1. CaInVF<sub>6</sub> [P312]: PBEsol magnetic moment 0.22 Bohr magnetons per atom
2. Co<sub>2</sub>GaGe [Fm-3m]: LDA magnetic moment 0.25 Bohr magnetons per atom
3. NbCoPb [F-43m], in the NbIrPb lattice: TASK magnetic moment 0.00 Bohr magnetons per atom
4. Cd<sub>3</sub>FeCu<sub>2</sub>O<sub>6</sub> [C2/m]: LDA magnetic moment 0.29 Bohr magnetons per atom
5. Co<sub>2</sub>NiIn<sub>3</sub> [P4/mmm]: LDA magnetic moment 0.16 Bohr magnetons per atom
6. NiPt5Fe2 [I4/mmm], -3.6% biaxial strain in the (001) plane, other dimensions held: r2SCAN+rVV10 magnetic moment 1.18 Bohr magnetons per atom
7. GdTeSe<sub>2</sub>O [P4/nmm]: PBEsol+U magnetic moment 1.40 Bohr magnetons per atom
8. Ba<sub>2</sub>OsBiO<sub>6</sub> [R-3], uniaxial strain ∥ [1-100]: +1.5%: LDA (remark: not the ground state) magnetic moment 0.30 Bohr magnetons per atom